ωB97X-D3(BJ) run on gaseous AlMe2(nPr)⁺, doublet, cation of: dimethyl(propyl)aluminium finished: shortest Al-C distance (center to ligand) = 1.920 Å, longest Al-C distance (center to ligand) = 2.234 Å, smallest C-Al-C angle = 107 degrees, largest C-Al-C angle = 144 degrees
DFT (LDA) run on rutile TiO2 with 4 Sc for Ti and 4 Sb for Ti in 8 formula units, lowest arrangement found, stress-free, space group Cmmm, the ideal rutile cell's axes a ≤ b, single domain at 0 K and fixed strain (remark: the same calculation in r2SCAN+rVV10 missed its lab check; undoped rutile TiO2 comes out much too soft) finished: mean static permittivity = 14.3, static permittivity along a = 13.9, static permittivity along b = 13.9, static permittivity along c = 15.1
RPBE//rev-vdW-DF2 run on the reaction Ir(MeCp)(cod)* + O* → Ir(cod)* + cyclo[C(CH3)(O)CHCHCHCH]* on Ir(111), cod: 1,5-cyclooctadiene (remark: the path may rise further; only an estimate, as no saddle converged) finished: activation barrier from the separately adsorbed reactants = 1.32 eV
rev-vdW-DF2 run on subsurface interstitial P under the Al-terminated γ-TiAl(110) surface, indices of the four-atom cell, 1.5 P atoms/nm², most stable site 2.15 to 5 Å deep (remark: this method missed its lab check on pure metals; metastable, as a structure with a displaced host atom lies over 1 eV lower) finished: absorption energy (P taken from gaseous PH3 minus 3/2 H2, negative if exothermic) = 0.84 eV, energy relative to P on the surface = 2.35 eV
HSE06 ΔSCF on r²SCAN+rVV10 geometries run on hydroxylated anatase TiO2(001), with 4.7 terminal OH per nm², Cl atom (in ClMoO2; bonded to Mo) of the adsorbed product of the step O-H* + MoO2Cl2 → O-MoO2Cl* + HCl, coverage 0.78 per nm² (remark: its lab check passed, but had no case like this; the real surface's full reconstruction is left out; the product may have lower forms) finished: core-level Cl 2p3/2 binding energy (from the vacuum level of the adsorbate-free surface, calibrated to one measured line) = 204.82 eV
HSE06 (partly with r²SCAN force constants) + T-matrix and Boltzmann transport run on cubic In₂O₃, vanadium incorporated on the indium sublattice, In position of site symmetry C2, defect charge +2, defect density 1E20/cm³, electron-phonon scattering not included (remark: the same calculation in r2SCAN missed its lab check on dopants that give free carriers; the defect's scattering is probably a little low) finished: mean phonon-defect scattering rate (0.5 THz) = 0.070 ns⁻¹, mean phonon-defect scattering rate (1 THz) = 1.1 ns⁻¹, mean phonon-defect scattering rate (1.5 THz) = 5.3 ns⁻¹, mean phonon-defect scattering rate (2 THz) = 19 ns⁻¹, mean phonon-defect scattering rate (3 THz) = 130 ns⁻¹, mean phonon-defect scattering rate (4 THz) = 120 ns⁻¹
RPBE ΔSCF on r²SCAN+rVV10 geometries run on gaseous dichlorodioxotungsten (WO2Cl2), W atom (bonded to 2 O and 2 Cl), free gas-phase molecule (remark: its lab check passed, but lacked some of these elements; its calibration, in a metal, may not carry over; less sure for a transition metal in a compound) finished: core-level W 4f7/2 binding energy (from the vacuum level, calibrated to one measured line) = 41.90 eV
ωB97M-V//r²SCAN+rVV10 with a CCSD(T) cluster correction run on H/Si(100)-(2×1) at one H per dimer atom, reaction Si-H* + Ge2H6 → Si-GeH3* + GeH4, surface cell area 1.18 nm² (remark: r2SCAN+rVV10 missed its lab check on barriers) finished: transition-state energy (relative to the separated reactants) = 2.33 eV
DD-RSH-CAM run on YAl₃N₄ (No. 8), Si_N, alloy with ordered site occupancy, 2a crystallographic site with 4 adjacent aluminum atoms, 2.02 Å away on average (remark: this charge state isn't settled) finished: distance from the Si atom to its nearest neighbour, Al (charge -1) = 2.38 Å, displacement of the Si atom from the lattice site (charge -1) = 0.16 Å
a collision-limit estimate on CCSD(T)//PBE0-D3(BJ) run on gas-phase reaction YCl2(NHtBu) → YCl2 + NHtBu (remark: not checked against measurements) finished: log10 of an upper bound on the high-pressure rate constant in s⁻¹ (200 °C) = -25.1, log10 of an upper bound on the high-pressure rate constant in s⁻¹ (300 °C) = -17.3, log10 of an upper bound on the high-pressure rate constant in s⁻¹ (400 °C) = -11.8
r²SCAN+rVV10 run on (101) face of alpha-cristobalite SiO₂ carrying 4.9 hydroxyls per square nanometre as single silanols, F atom (bonded to Ge; accepting an H bond from O; one of 3 alike) of intact adsorbed GeF4, adsorbate coverage of 0.61 per nm² (remark: at best metastable, as a reacted form is lower) finished: bond length F-Ge = 1.72 Å, hydrogen-bond length from H to its acceptor (accepted from O) = 2.11 Å, height above the adsorbate-free surface's top heavy atom = 1.0 Å
r²SCAN+rVV10 run on amorphous MoO₃ with 4.1 OH/nm² (model of the native oxide on Mo), reaction O-H* + RuO4 → O-RuO3(OH)*, surface cell area 1.46 nm² (remark: this method missed its lab check on barriers; from a constrained structure, not a true saddle; one patch of a glass that a learned potential made) finished: activation barrier (from the adsorbed state) = 0.88 eV, transition-state energy (relative to the separated reactants) = 0.30 eV
r²SCAN+rVV10 run on H/Ge(100)-(2×1) at one H per dimer atom, reaction Ge2H6 → GeH2(GeH3)* + H*, surface cell area 1.28 nm² finished: Ge-Ge distance at the transition state (a bond that the reaction forms) = 4.22 Å, H-Ge distance at the transition state (a bond that the reaction forms) = 1.86 Å, Ge-H distance at the transition state (a bond that the reaction breaks) = 1.60 Å, lower bound on the transition state's imaginary frequency = 82 cm-1
ωB97M(2)//PBE0-D3(BJ) run on gas-phase reaction Co(dmap)2 + H2O → Co(OH)(dmap) + Hdmap, dmap: 1-dimethylamino-2-propoxo (remark: not checked against measurements) finished: reaction enthalpy at 298 K = 141.2 kJ/mol
DD-RSH-CAM run on α-Sb₂Te₃, Ruᵢ (remark: a lower state may be missing; a further charge may be stable; this method missed its lab check) finished: highest stable charge = 1 e
LAK on r²SCAN geometries run on low-density amorphous structure of InGaZnO₄ at 4.75 grams per cubic centimetre, In atom (bonded to 4 O; to 5 O without the defect; 2.43 Å from the defect) at an O vacancy (charge +2; the missing O was bonded to 3 In; nearest metals In at 2.4 Å, In at 2.6 Å, In at 2.9 Å, Zn at 3.1 Å and In at 4.0 Å) (remark: such values missed their lab check, which had only other elements; a learned potential made the glass) finished: quadrupole coupling C_Q of ¹¹⁵In = 318 MHz